reaction Ni(tmeda)Cl2* → Ni(CH3N(CH2)CH2CH2N(CH3)CH3)Cl2* + H* on Ni/Si-terminated NiSi(111) precovered with 7.8 Ni per nm², 1.54 nm² cell, tmeda: tetramethylethylenediamine | r²SCAN+rVV10//rev-vdW-DF2 (remark: the same calculation in rev-vdW-DF2 missed its lab check on clean surfaces' barriers; may be bound too weakly, as this method favours another spin; the clean surface's value is doubtful; it binds differently on the clean surface) | energy of the transition state less that on the clean surface, both relative to the gas: -1.24 eV